Calculated properties

Task: estimate the r²SCAN result for Hg2VO7As (space group Cm, No. 8).
Answer: b-axis electron effective mass 0.70 m₀, electron effective mass me* at 5° from the (001) normal 0.95 m₀ and conduction-band effective mass at 5° from the a axis 1.4 m₀

Q: What does r²SCAN+U+rVV10 give for MnCd2CsBr8 (space group P-1, No. 2)?
A: The electron m* at 2° relative to [1−10] is 1.2 m₀ and the electron effective mass me* at 5° from c is 16 m₀.

Task: estimate the r²SCAN+rVV10 result for lithium hydrogen carbonate (space group P-1, No. 2).
Answer: electron m* at 2° relative to [1−10] 1.8 m₀, electron m* at 26° relative to [110] 2.8 m₀ and electron effective mass me* at 2° from the (001) normal 19 m₀

Task: estimate the r²SCAN+U+rVV10 result for V6MgO5F19 (space group P1, No. 1).
Answer: effective electron mass m*e (∥ [110]) 5.0 m₀

Task: estimate the r²SCAN+rVV10 result for In2(C2O4)(SeO3)2·4H2O (space group P-1).
Answer: me* at 12° from b 3.2 m₀ and effective electron mass at 21° to the a* axis 7.9 m₀

Q: What does r²SCAN+rVV10 give for CsOsHCl6 (space group P-1)?
A: The electron m* at 7° relative to [10−1] is 5.1 m₀, the electron m* at 13° relative to [101] is 26 m₀ and the effective electron mass at 9° to the b* axis is 33 m₀.

Task: estimate the r²SCAN+rVV10 result for Tl2KCl4 (space group C2/m, No. 12).
Answer: effective electron mass at 11° to the a* axis 1.8 m₀, b-axis electron effective mass 4.6 m₀ and electron effective mass me* at 11° from c 7.1 m₀

Q: What does r²SCAN+rVV10 give for HgK2Se2 (space group C2/m, No. 12)?
A: The electron m* at 8° relative to [101] is 0.20 m₀, the conduction-band effective mass at 20° from the a axis is 0.70 m₀ and the b-axis electron effective mass is 0.77 m₀.

Q: What does r²SCAN+rVV10 give for TaTl2Br2Cl4 (space group C2/m, No. 12)?
A: The effective electron mass at 5° to the a* axis is 1.7 m₀, the b-axis electron effective mass is 1.8 m₀ and the electron effective mass me* at 5° from c is 2.2 m₀.

Task: estimate the r²SCAN result for YbP2N4 (space group Cc).
Answer: effective electron mass at 14° to the a* axis 0.63 m₀, b-axis electron effective mass 1.3 m₀ and electron effective mass me* at 14° from c 1.9 m₀

Task: estimate the r²SCAN result for CuLi2K3F8 (space group P-3m1, No. 164).
Answer: electron mass m* in the basal (ab) plane 15 m₀

Q: What does r²SCAN+rVV10 give for Ga2Se5 (space group C2/m, No. 12)?
A: The b-axis electron effective mass is 0.14 m₀, the electron effective mass me* at 21° from c is 0.31 m₀ and the effective electron mass at 21° to the a* axis is 0.77 m₀.

Task: estimate the r²SCAN result for ThRb2O3 (space group C2/m, No. 12).
Answer: conduction-band effective mass at 3° from the a axis 0.48 m₀, electron effective mass me* at 3° from the (001) normal 0.51 m₀ and b-axis electron effective mass 0.52 m₀

Q: What does r²SCAN+rVV10 give for CeBiBr6 (space group C2/m)?
A: The electron m* at 7° relative to [10−1] is 3.7 m₀ and the electron m* at 7° relative to [101] is 33 m₀.

Task: estimate the r²SCAN+U result for UK2Br5 (space group Pnma, No. 62).
Answer: effective mass of electrons along the crystallographic a axis 5.6 m₀, b-axis electron effective mass 6.7 m₀ and electron effective mass along c 16 m₀

Task: estimate the r²SCAN result for Al3AcCaO7 (space group P2_1, No. 4).
Answer: electron m* at 23° relative to [101] 0.42 m₀, b-axis electron effective mass 0.44 m₀ and effective electron mass m*e (∥ [10−1]) 0.47 m₀

Task: estimate the r²SCAN result for Sr2Cu2S3 (space group C2/m).
Answer: electron effective mass along c 0.24 m₀, b-axis electron effective mass 0.41 m₀ and electron effective mass m* parallel to the reciprocal axis a* 0.47 m₀

Q: What does r²SCAN give for ZrPr2S5 (space group Pnma, No. 62)?
A: The b-axis electron effective mass is 0.50 m₀, the effective mass of electrons along the crystallographic a axis is 0.74 m₀ and the electron effective mass along c is 0.83 m₀.

Q: What does r²SCAN give for Rh2PtNa2O6 (space group C2/m, No. 12)?
A: The b-axis electron effective mass is 1.2 m₀, the effective electron mass at 19° to the a* axis is 1.2 m₀ and the electron effective mass me* at 19° from c is 1.8 m₀.

Q: What does r²SCAN+rVV10 give for PdCs2Cl2F2 (space group Cmmm, No. 65)?
A: The effective mass of electrons along the crystallographic a axis is 0.57 m₀ and the b-axis electron effective mass is 2.8 m₀.

Q: What does r²SCAN give for moganite-type aluminium orthophosphate?
A: The conduction-band effective mass at 11° from the a axis is 0.51 m₀ and the electron mass transverse to that direction is 0.52 m₀.

Q: What does r²SCAN give for Cu2Cs2F7 (space group C2/m, No. 12)?
A: The b-axis electron effective mass is 20 m₀ and the effective electron mass at 2° to the a* axis is 23 m₀.

Task: estimate the r²SCAN+rVV10 result for C12H10N2O4SZn (space group C2/c, No. 15).
Answer: electron m* at 18° relative to [10−1] 3.5 m₀ and effective electron mass at 34° to the a* axis 16 m₀

Task: estimate the r²SCAN+U result for Cu2Ti3NbP6O24 (space group R3, No. 146).
Answer: electron effective mass along c 13 m₀